amorphous Al2O3 surface with F at an areal density of 7.2 atoms/nm², surface Al atom (bonded to 4 O and F, and to O of the adsorbate; 1.9 Å below the adsorbate-free surface's top heavy atom) beside intact adsorbed CO2, coverage 0.90 × 10¹⁴ cm⁻² by PBEsol ΔSCF on r2SCAN+rVV10 geometries (remark: its lab check passed, but had no case like this; one small patch, and a learned potential made the glass; the surface is metastable, as it has a lower form; its calibration, in a metal, may not carry over) -> core-level Al 2p3/2 binding energy (from the vacuum level of the adsorbate-free surface, calibrated to one measured line) 81.82 eV
bare AlN(10-10) surface, surface Al atom (bonded to 3 N, and to O of the adsorbate; level with the adsorbate-free surface's top heavy atom; Al-N 1.79 to 1.87 Å, Al-adsorbate O 2.02 Å; one of 2 alike) beside reacted dicobalt hexacarbonyl tert-butylacetylene (rearranged), coverage 0.59 × 10¹⁴ cm⁻² by HSE06 ΔSCF on r2SCAN+rVV10 geometries (remark: its lab check passed, but had no case like this; its calibration, in a metal, may not carry over; other products may be lower) -> core-level Al 2p3/2 binding energy (from the vacuum level of the adsorbate-free surface, calibrated to one measured line) 78.20 eV
pristine Al(111), surface Al atom (bonded to 8 Al, and to O of the adsorbate; 0.2 Å above the adsorbate-free surface's top heavy atom; one of 2 alike) beside reacted RuO4 (split into O3Ru (on Al) and O (on Al)), coverage 0.91 × 10¹⁴ cm⁻² by PBEsol ΔSCF on r2SCAN+rVV10 geometries (remark: its lab check passed, but had no case like this; other products may be lower) -> core-level Al 2p3/2 binding energy (from the Fermi level, calibrated to one measured line) 73.14 eV, core-level Al 2p3/2 binding-energy shift (relative to the substrate's own line) 0.50 eV